PbFe2Cl6 (P-31m) by PBEsol+DMFT → largest long-lived d-shell local moment in the paramagnetic state 3.865 μB, maximum instantaneous local moment of a d shell 3.884 μB
Cd3SSe2 (P3m1, #156), ε_[0001] = +1.2%, uniaxial by PBE0@PBE → calculated E_g (direct) 2.128 eV
UCo2Ni2Sn (Imm2, #44) by PBEsol → average volume per atom 13.6 A^3/atom
4H-zinc sulfide, +3.6% shear, axes [0001] and [1-100] by HSE06 → calculated E_g (direct) 3.264 eV, strain-induced change in total energy 2.413 meV/atom, shear stress 1.062 GPa [experimental value: unstrained ZnS (4H, P63mc): band gap = 3.85 eV]
LaAuZn2Si (Imm2, #44) by r2SCAN → lattice parameter a 4.266 Å, unit-cell parameter b 4.298 Å, lattice parameter c 10.55 Å, crystal density 8.494 g/cm3, average nearest-neighbor distance ⟨d_NN⟩ 2.642 Å, minimum first-shell distance around Au 2.532 Å
TeSe (P63/mmc) by PET-OMAD-S (machine-learned potential) → G_H 12.74 GPa, Hill-averaged Young's modulus 35.82 GPa, E − E(P1) 153.6 meV/atom, Hill-averaged Poisson ratio 0.406
COTe (R3m, #160) by rVV10 → CBM effective mass 0.94 m_0
KAgH3 (I4/mmm, #139) by WC → E_f -0.04 eV/atom
Au2AgPd7Sn2 (Cm) by r2SCAN → density of states N(E) averaged over approximately E_F ± 0.4 eV 0.400 states/eV per atom
Ir4B (R-3m, #166) by PET-OMAD-S (machine-learned potential) → average volume per atom 13.0 A^3/atom
V2Rh3Pt (Cmmm), +1.5% shear strain between [010] and [001] by MACE-MPA-0 (machine-learned potential) → strain-induced change in total energy 1.174 meV/atom, shear stress 1.777 GPa
Mo2Br7Cl (Cm, #8) by rVV10 → E_f -0.87 eV/atom